Simulation summary

Task: estimate the r2SCAN meta-GGA result for an O atom (bonded to 3 In and 1 Zn; 3.17 Å from the defect) at an O vacancy holding one H (charge +1; as H on metal; the missing O was bonded to 3 In and 1 Ga; nearest metals Ga at 1.9 Å, In at 2.2 Å, In at 2.4 Å, In at 2.6 Å and Zn at 3.3 Å) in amorphous InGaZnO4 of low density (5.53 g/cm³) (remark: not checked against measurements; a learned potential made the glass; includes a lasting rearrangement of the glass; without the cell's charged background, about 0.2 eV higher per unit of positive charge; with the core hole its sign may differ).
Answer: O 1s XPS binding energy shift (initial-state approximation) referenced to the mean of all O sites in the defect-free film -0.44 eV and ΔE_B(O 1s, initial state) with respect to the same site in the defect-free cell -0.10 eV

Q: What does r2SCAN meta-GGA give for an O atom (bonded to 3 In and 1 Ga; 2.88 Å from the defect) at interstitial H (charge -1; as H on metal; nearest metals In at 1.8 Å, Ga at 1.8 Å, In at 3.1 Å, Ga at 3.1 Å and In at 3.4 Å) in non-crystalline In–Ga–Zn oxide with [In]:[Ga]:[Zn] = 3:1:1 (remark: not checked against measurements; a learned potential made the glass; usually not the lowest form at this charge; without the cell's charged background, about 0.2 eV higher per unit of positive charge; with the core hole its sign may differ)?
A: The O 1s XPS binding energy shift (initial-state approximation) referenced to the mean of all O sites in the defect-free film is 0.30 eV and the ΔE_B(O 1s, initial state) with respect to the same site in the defect-free cell is -0.04 eV.

Q: What does r2SCAN meta-GGA give for an O atom (bonded to 1 In and 2 Ga; 3.97 Å from the defect) at an O vacancy holding one H (charge +1; as H on metal; the missing O was bonded to 3 Ga; nearest metals Ga at 2.0 Å, Ga at 2.2 Å, Ga at 2.7 Å, Ga at 3.0 Å and Ga at 3.3 Å) in amorphous indium gallium oxide with an atomic In:Ga ratio of 1:5 (remark: not checked against measurements; a learned potential made the glass; includes a lasting rearrangement of the glass; without the cell's charged background, about 0.2 eV higher per unit of positive charge; with the core hole its sign may differ)?
A: The O 1s XPS binding energy shift (initial-state approximation) referenced to the mean of all O sites in the defect-free film is -0.01 eV and the ΔE_B(O 1s, initial state) with respect to the same site in the defect-free cell is 0.05 eV.

Task: estimate the r2SCAN meta-GGA result for an O atom (bonded to 1 In, 1 Ga and 2 Zn; 3.24 Å from the defect) at an O vacancy (charge +2; the missing O was bonded to 1 In and 2 Ga; nearest metals In at 2.0 Å, Ga at 2.6 Å, Ga at 2.7 Å, Zn at 3.1 Å and Zn at 3.3 Å) in non-crystalline In–Ga–Zn oxide with [In]:[Ga]:[Zn] = 2:1:1 (remark: not checked against measurements; a learned potential made the glass; without the cell's charged background, about 0.2 eV higher per unit of positive charge; with the core hole its sign may differ).
Answer: O 1s XPS binding energy shift (initial-state approximation) referenced to the mean of all O sites in the defect-free film 0.20 eV and ΔE_B(O 1s, initial state) with respect to the same site in the defect-free cell 0.13 eV

Task: estimate the r2SCAN meta-GGA result for an O atom (bonded to 2 Ga and 2 Zn; 3.96 Å from the defect) at an O vacancy (charge 0; the missing O was bonded to 1 In, 1 Ga and 2 Zn; nearest metals Ga at 1.5 Å, Zn at 1.5 Å, Zn at 2.3 Å, In at 2.7 Å and Ga at 3.4 Å) in non-crystalline In–Ga–Zn oxide with [In]:[Ga]:[Zn] = 1:3:2 (remark: not checked against measurements; a learned potential made the glass; with the core hole its sign may differ).
Answer: O 1s XPS binding energy shift (initial-state approximation) referenced to the mean of all O sites in the defect-free film 0.13 eV and ΔE_B(O 1s, initial state) with respect to the same site in the defect-free cell 0.21 eV

Q: What does r2SCAN meta-GGA give for an O atom (bonded to 2 In and 1 Ga; 2.69 Å from the defect) at interstitial H (charge -1; as H on metal; nearest metals Ga at 1.6 Å, Ga at 2.1 Å, Zn at 2.9 Å, Ga at 3.2 Å and Ga at 3.2 Å) in non-crystalline In–Ga–Zn oxide with [In]:[Ga]:[Zn] = 2:1:2 (remark: not checked against measurements; a learned potential made the glass; usually not the lowest form at this charge; without the cell's charged background, about 0.2 eV higher per unit of positive charge; with the core hole its sign may differ)?
A: The O 1s XPS binding energy shift (initial-state approximation) referenced to the mean of all O sites in the defect-free film is -0.25 eV and the ΔE_B(O 1s, initial state) with respect to the same site in the defect-free cell is -0.05 eV.

Q: What does r2SCAN meta-GGA give for an O atom (bonded to 2 In and 1 Zn; to 2 In and 2 Zn without the defect; 3.86 Å from the defect) at interstitial H (charge -1; as a hydroxyl; nearest metals Zn at 2.5 Å, Zn at 2.6 Å, Zn at 2.7 Å, In at 2.8 Å and Zn at 3.0 Å) in amorphous indium zinc oxide with an atomic In:Zn ratio of 1:1 (remark: not checked against measurements; a learned potential made the glass; it may ionize in a larger cell; metals trap two of the electrons, and in HSE06 such forms are almost never as stable as charge +1; includes a lasting rearrangement of the glass; without the cell's charged background, about 0.2 eV higher per unit of positive charge; with the core hole its sign may differ)?
A: The O 1s XPS binding energy shift (initial-state approximation) referenced to the mean of all O sites in the defect-free film is -0.54 eV and the ΔE_B(O 1s, initial state) with respect to the same site in the defect-free cell is -0.24 eV.

Task: estimate the r2SCAN meta-GGA result for an O atom (bonded to 3 In and 1 Zn; 2.91 Å from the defect) at interstitial H (charge -1; as H on metal; nearest metals In at 1.8 Å, In at 2.1 Å, Ga at 2.9 Å, In at 3.6 Å and In at 3.7 Å) in amorphous In-Ga-Zn oxide (In:Ga:Zn = 10:1:1) (remark: not checked against measurements; a learned potential made the glass; usually not the lowest form at this charge; without the cell's charged background, about 0.2 eV higher per unit of positive charge; with the core hole its sign may differ).
Answer: O 1s XPS binding energy shift (initial-state approximation) referenced to the mean of all O sites in the defect-free film 0.26 eV and ΔE_B(O 1s, initial state) with respect to the same site in the defect-free cell -0.10 eV

Task: estimate the r2SCAN meta-GGA result for an O atom (bonded to 2 Ga and 1 Zn; 2.32 Å from the defect) at an O vacancy (charge +2; the missing O was bonded to 2 Ga and 1 Zn; nearest metals Ga at 1.9 Å, Ga at 2.0 Å, Zn at 2.2 Å, Zn at 3.1 Å and Ga at 3.2 Å) in amorphous gallium zinc oxide with an atomic Ga:Zn ratio of 1:1 (remark: not checked against measurements; a learned potential made the glass; without the cell's charged background, about 0.2 eV higher per unit of positive charge; with the core hole its sign may differ).
Answer: O 1s XPS binding energy shift (initial-state approximation) referenced to the mean of all O sites in the defect-free film 0.18 eV and ΔE_B(O 1s, initial state) with respect to the same site in the defect-free cell 0.18 eV

Q: What does r2SCAN meta-GGA give for an O atom (bonded to 1 Ga and 3 Zn; 3.25 Å from the defect) at an O vacancy (charge +2; the missing O was bonded to 4 Zn; nearest metals Zn at 2.1 Å, Zn at 2.4 Å, Zn at 2.5 Å, Zn at 2.9 Å and Ga at 3.0 Å) in amorphous gallium zinc oxide with an atomic Ga:Zn ratio of 1:2 (remark: not checked against measurements; a learned potential made the glass; includes a lasting rearrangement of the glass; without the cell's charged background, about 0.2 eV higher per unit of positive charge; with the core hole its sign may differ)?
A: The O 1s XPS binding energy shift (initial-state approximation) referenced to the mean of all O sites in the defect-free film is -0.11 eV and the ΔE_B(O 1s, initial state) with respect to the same site in the defect-free cell is 0.33 eV.

Task: estimate the r2SCAN meta-GGA result for an O atom (bonded to 1 In, 1 Ga and 2 Zn; 2.54 Å from the defect) at interstitial H (charge -1; as H on metal; nearest metals Ga at 1.6 Å, Ga at 2.3 Å, Zn at 2.6 Å, Zn at 3.1 Å and Zn at 3.3 Å) in amorphous In-Ga-Zn oxide (In:Ga:Zn = 1:3:6) (remark: not checked against measurements; a learned potential made the glass; usually not the lowest form at this charge; without the cell's charged background, about 0.2 eV higher per unit of positive charge; with the core hole its sign may differ).
Answer: O 1s XPS binding energy shift (initial-state approximation) referenced to the mean of all O sites in the defect-free film 0.52 eV and ΔE_B(O 1s, initial state) with respect to the same site in the defect-free cell -0.04 eV

Q: What does r2SCAN meta-GGA give for an O atom (bonded to 2 In and 2 Zn; 3.96 Å from the defect) at an O vacancy (charge +2; the missing O was bonded to 3 In and 1 Zn; nearest metals Zn at 2.1 Å, In at 2.5 Å, In at 2.8 Å, In at 2.9 Å and Zn at 3.2 Å) in non-crystalline In–Ga–Zn oxide with [In]:[Ga]:[Zn] = 5:1:3 (remark: not checked against measurements; a learned potential made the glass; includes a lasting rearrangement of the glass; without the cell's charged background, about 0.2 eV higher per unit of positive charge; with the core hole its sign may differ)?
A: The O 1s XPS binding energy shift (initial-state approximation) referenced to the mean of all O sites in the defect-free film is -0.25 eV and the ΔE_B(O 1s, initial state) with respect to the same site in the defect-free cell is -0.32 eV.

Task: estimate the r2SCAN meta-GGA result for an O atom (of a hydroxyl; neighbours Ga at 1.83 Å (which has 4 O), In at 2.16 Å (6 O); H at 0.979 Å; 0.98 Å from the defect) at interstitial H (charge -1; as a hydroxyl; nearest metals Ga at 2.3 Å, In at 2.6 Å, Ga at 2.7 Å, In at 3.0 Å and Ga at 3.5 Å) in amorphous In-Ga oxide (In:Ga = 2:1) (remark: not checked against measurements; a learned potential made the glass; it may ionize in a larger cell; metals trap two of the electrons, and in HSE06 such forms are almost never as stable as charge +1; includes a lasting rearrangement of the glass; without the cell's charged background, about 0.2 eV higher per unit of positive charge; with the core hole its sign may differ).
Answer: O 1s XPS binding energy shift (initial-state approximation) referenced to the mean of all O sites in the defect-free film 1.21 eV and ΔE_B(O 1s, initial state) with respect to the same site in the defect-free cell 1.12 eV

Task: estimate the r2SCAN meta-GGA result for an O atom (bonded to 3 In and 1 Ga; 2.91 Å from the defect) (the higher in shift of 2 such) at an O vacancy holding one H (charge +1; as H on metal; the missing O was bonded to 3 In and 1 Ga; nearest metals In at 2.0 Å, In at 2.2 Å, In at 2.3 Å, Ga at 2.9 Å and In at 3.7 Å) in amorphous indium gallium oxide with an atomic In:Ga ratio of 3:1 (remark: not checked against measurements; a learned potential made the glass; without the cell's charged background, about 0.2 eV higher per unit of positive charge; with the core hole its sign may differ).
Answer: O 1s XPS binding energy shift (initial-state approximation) referenced to the mean of all O sites in the defect-free film 0.09 eV and ΔE_B(O 1s, initial state) with respect to the same site in the defect-free cell -0.12 eV

Q: What does r2SCAN meta-GGA give for an O atom (bonded to 2 In and 2 Zn; 3.42 Å from the defect) at interstitial H (charge -1; as a hydroxyl; nearest metals Zn at 2.3 Å, Zn at 2.4 Å, Zn at 2.5 Å, In at 2.8 Å and Zn at 3.0 Å) in amorphous indium zinc oxide with an atomic In:Zn ratio of 1:2 (remark: not checked against measurements; a learned potential made the glass; metals trap two of the electrons, and in HSE06 such forms are almost never as stable as charge +1; without the cell's charged background, about 0.2 eV higher per unit of positive charge; with the core hole its sign may differ)?
A: The O 1s XPS binding energy shift (initial-state approximation) referenced to the mean of all O sites in the defect-free film is -0.04 eV and the ΔE_B(O 1s, initial state) with respect to the same site in the defect-free cell is -0.16 eV.

Task: estimate the r2SCAN meta-GGA result for an O atom (bonded to 2 In and 2 Zn; 3.71 Å from the defect) at interstitial H (charge -1; as a hydroxyl; nearest metals In at 2.2 Å, Zn at 2.4 Å, Zn at 2.5 Å, In at 2.5 Å and In at 2.9 Å) in non-crystalline In–Ga–Zn oxide with [In]:[Ga]:[Zn] = 5:1:6 (remark: not checked against measurements; a learned potential made the glass; metals trap two of the electrons, and in HSE06 such forms are almost never as stable as charge +1; includes a lasting rearrangement of the glass; without the cell's charged background, about 0.2 eV higher per unit of positive charge; with the core hole its sign may differ).
Answer: O 1s XPS binding energy shift (initial-state approximation) referenced to the mean of all O sites in the defect-free film 0.14 eV and ΔE_B(O 1s, initial state) with respect to the same site in the defect-free cell 0.12 eV